Computed values

Se (elemental selenium) (R3̄) by PBE => calculated band gap 0.0 eV; vs observed: Se (P3121): band gap 1.86 eV